InFe3O6 [R3]; HSE; net magnetization 0.50 Bohr magnetons per atom